When intermetallic Ti$_{4}$MoRe$_{5}$ (P4/mmm, No. 123) is calculated with r2SCAN, the ΔH$_{f}$ is -0.40 eV/atom.

We ran r2SCAN+rVV10 on scandium zirconium oxide (Sc$_{3}$ZrO$_{6}$) (Ia$\bar{3}$, No. 206) and found that its mass per unit volume is 4.39 g/cm^3, its energy above the convex hull of competing phases is 72 meV per atom and its E$_{coh}$ is 7.30 eV/atom.

We ran r2SCAN on YTi4N5 (Immm) and found that its ΔH$_{f}$ is -1.81 eV/atom.

When interstitial H in Hf5N2 (C2/c) is calculated with r2SCAN, the H binding energy (one added atom) is 0.58 eV, the relaxation volume Ω$_{rel}$ of an interstitial hydrogen atom is 0.8 Å³ and the difference in total cell magnetic moment (with minus without one interstitial H atom) is 0.00 μB.